Computed values

We ran r2SCAN+rVV10 on C2H4/α-quartz SiO2(0001) (bare, Si–O–Si-terminated) (coverage 0.70 per nm², intact) and found that its q_ads (Bader, net) is 0.01 e and its vacuum level shift upon adsorption is -0.01 eV. We ran rev-vdW-DF2 on Ta(cyclo[CCHCHCHCH])(CO)4 adsorbed on Al-terminated Al3Ta(110) and found that its total net Bader charge summed over the adsorbate atoms is -3.73 e, its change in work function due to adsorption of one adsorbate per 1.86 nm² is 0.57 eV and its harmonic ν_max of the adsorbate is 3121 1/cm. When HNEt2 adsorbed on fluorinated α-Al2O3(0001), with 15.3 bridging F per nm² (coverage 0.73 per nm², intact) is calculated with r2SCAN+rVV10, the q_ads (Bader, net) is 0.03 e and the vacuum level shift upon adsorption is -0.25 eV. We ran rev-vdW-DF2 on Al adatom on Ru(10-15) and found that its total net Bader charge summed over the adsorbate atoms is 1.12 e, its change in work function due to adsorption of one adsorbate per 1.35 nm² is -0.05 eV and its harmonic ν_max of the adsorbate is 274 1/cm. We ran r2SCAN+rVV10 on Ti(NMe2)4 adsorbed on θ-TaN(0001), with a full layer of NH in the places of the next N (coverage 1.12 per nm², intact) (remark: an idealized termination) and found that its q_ads (Bader, net) is 0.00 e and its adsorbate-induced work function change is -0.04 eV. We ran r2SCAN+rVV10 on acetic acid adsorbed on hydroxylated monoclinic HfO2(-111), with 2.3 terminal OH and 2.3 bridging OH per nm² (coverage 0.76 per nm², intact) (remark: at best metastable, as a reacted form is lower in r2SCAN+rVV10) and found that its q_ads (Bader, net) is -0.02 e and its vacuum level shift upon adsorption is -0.31 eV. We ran r2SCAN+rVV10 on MoOCl4 adsorbed on W(110)-(2×1)-O with 0.5 ML O in threefold hollows (coverage 0.88 per nm², intact) (remark: partly dissociated, with a bond stretched by over 18%; at best metastable, as a reacted form is lower in r2SCAN+rVV10; a bond of the surface opens) and found that its q_ads (Bader, net) is -1.54 e and its adsorbate-induced work function change is 0.82 eV. We ran r2SCAN+rVV10 on W(CO)6(ads) on bare monoclinic-phase ZrO2(-111) (coverage 0.75 per nm², intact) and found that its q_ads (Bader, net) is -0.20 e and its vacuum level shift upon adsorption is 0.56 eV. When SiH2I on the Ru/Si-terminated CsCl-type RuSi(110) surface is calculated with rev-vdW-DF2, the total net Bader charge summed over the adsorbate atoms is 0.11 e, the change in work function due to adsorption of one adsorbate per 0.97 nm² is -0.16 eV and the harmonic ν_max of the adsorbate is 2113 1/cm. When atomic Si adsorbed on Mo(111) is calculated with rev-vdW-DF2, the total net Bader charge summed over the adsorbate atoms is -0.48 e, the change in work function due to adsorption of one adsorbate per 1.2 nm² is 0.10 eV and the harmonic ν_max of the adsorbate is 294 1/cm. We ran r2SCAN+rVV10 on EtCOOH adsorbed on Si(100)-(2×1), with one Cl on each dimer atom (coverage 0.85 per nm², intact) (remark: at best metastable, as a reacted form is lower in r2SCAN+rVV10) and found that its q_ads (Bader, net) is 0.00 e and its vacuum level shift upon adsorption is -0.02 eV. When C2H4 adsorbed on Rh(111) precovered with 4.0 C per nm² (1.01 nm² cell) is calculated with rev-vdW-DF2, the total net Bader charge summed over the adsorbate atoms is 0.03 e, the change in work function due to adsorption is -0.53 eV and the harmonic ν_max of the adsorbate is 3105 1/cm. When Me-amd adsorbed on Si-terminated NiSi2(111) (Me-amd: N,N'-dimethylacetamidinate) is calculated with rev-vdW-DF2, the total net Bader charge summed over the adsorbate atoms is -0.84 e, the change in work function due to adsorption of one adsorbate per 1.15 nm² is -1.42 eV and the harmonic ν_max of the adsorbate is 3070 1/cm. When SiH3SiH2 adsorbed on Sc/Si-terminated ScSi(010) (axes c < a < b) is calculated with rev-vdW-DF2, the total net Bader charge summed over the adsorbate atoms is -0.88 e, the change in work function due to adsorption of one adsorbate per 1.16 nm² is 0.64 eV and the harmonic ν_max of the adsorbate is 2076 1/cm. When H2O adsorbed on fluorinated anatase TiO2(001), with 4.7 terminal F per nm² (coverage 0.78 per nm², intact) is calculated with r2SCAN+rVV10 (remark: the real surface's reconstruction is left out), the q_ads (Bader, net) is 0.10 e and the vacuum level shift upon adsorption is -0.49 eV. When Ir(211) with adsorbed Ir(CH2CHCCH2) is calculated with rev-vdW-DF2, the total net Bader charge summed over the adsorbate atoms is -0.25 e, the change in work function due to adsorption of one adsorbate per 1.09 nm² is -0.61 eV and the harmonic ν_max of the adsorbate is 3083 1/cm.